Task: estimate the PBEsol result for LaSc2NSe2 (P-3m1, No. 164).
Answer: density of states within about 0.2 eV of the Fermi level 0.418 states/eV per atom, shear modulus (Hill average) 60.66 GPa, Young's modulus (Hill average) 152.9 GPa, elastic constant C11 165.7 GPa, elastic constant C12 65.03 GPa and elastic constant C13 76.03 GPa

Task: estimate the MACE-MPA-0 (machine-learned potential) result for HfZr3Zn4 (Im-3m, No. 229) (remark: without LO-TO splitting).
Answer: highest zone-center phonon frequency 214 cm-1

Task: estimate the HSE06 result for Ca3AsIBr2 (P4/mmm, No. 123).
Answer: calculated band gap 2.25 eV

Task: estimate the r2SCAN result for YLu3Sb2Te2 (Cm).
Answer: formation energy -1.35 eV/atom

Task: estimate the r2SCAN result for AlBN2 (P3m1, No. 156).
Answer: lattice constant a 2.857 Å, lattice constant c 4.648 Å, density 3.325 g/cm³, mean distance to the nearest neighbour 1.642 Å, shortest distance from B to its first shell of neighbours 1.518 Å and longest distance from B to its first shell of neighbours 1.518 Å

Task: estimate the r2SCAN result for Heusler MnNi2Sb (Fm-3m, No. 225) (remark: without LO-TO splitting).
Answer: highest zone-center phonon frequency 201 cm-1

Task: estimate the PBEsol result for Mo2Ru3Ni (P-6m2, No. 187) (+4.5% shear, axes [11-20] and [1-100]).
Answer: lowest optical phonon at the zone centre (negative if imaginary) 66.84 cm⁻¹

Q: What does PET-OMat-S (machine-learned potential) give for VMn2Si (Fm-3m, No. 225) (at 7.5 GPa)?
A: The volume is 11.0 Å³/atom.

Task: estimate the PBEsol result for Mn3Ga2Al (Cmmm) (remark: without LO-TO splitting).
Answer: highest zone-center phonon frequency 337 cm-1

Task: estimate the BLYP result for IrPt3 (Pm-3m, No. 221) (with the lattice vectors of IrRh3).
Answer: density of states within about 0.2 eV of the Fermi level 1.332 states/eV per atom

Q: What does HSE06 give for Zr3SiS (Cmcm, No. 63)?
A: The calculated band gap is 0.00 eV.

Task: estimate the PBEsol result for NbMoSi2 (P3m1, No. 156) (with the lattice vectors of NbMoAs2).
Answer: density of states within about 0.2 eV of the Fermi level 0.669 states/eV per atom

Task: estimate the PBEsol result for LaTiTaO6 (P-31c, No. 163) (under biaxial strain of -0.5% in the (0001) plane).
Answer: static dielectric constant 32.9
When unstrained LaTiTaO6 (aeschynite, Pnma) is measured, the static permittivity is 24.4 (ceramic, at microwave frequency).

Task: estimate the LDA result for GaTaSe4 (P2/c, No. 13) (remark: doubtful: it includes the strain energy of another functional's geometry).
Answer: formation energy -0.50 eV/atom

Q: What does HSE06 give for La4Mg3Ga (R-3m, No. 166)?
A: The volume is 30.1 Å³/atom.

Task: estimate the r2SCAN+rVV10 result for KMg2Cd2P3 (R-3m, No. 166).
Answer: formation energy -0.56 eV/atom